| Crystal | System | Functional | Distance from the K atom to its nearest neighbour, P (charge +1) [Å] | Displacement of the K atom from the lattice site (charge +1) [Å] | Distance from the K atom to its nearest neighbour, P (charge -1) [Å] | Displacement of the K atom from the lattice site (charge -1) [Å] | Distance from the K atom to its nearest neighbour, P (charge -2) [Å] | Displacement of the K atom from the lattice site (charge -2) [Å] |
|---|---|---|---|---|---|---|---|---|
| zinc-blende BP | potassium-for-boron substitution (K(B)) | HSE06 | 2.38 | 0.90 | 2.42 | 0.89 | 2.48 | 0.88 |